{"compound": "rhombohedral CoFeSi2", "space_group": "R3", "system": "(2-1-16) slab", "method": "r2SCAN", "γ_surf [J/m²]": 2.18}